Computed values

SrPd2Bi [R-3m, #166], Mg replacing Bi, site fraction 1/8 by GGA-PBEsol -> energy of substitution 0.11 eV
In4P3As [Pmm2, #25], Ge replacing As, site fraction 1/4 by GGA-PBEsol -> energy of substitution 1.25 eV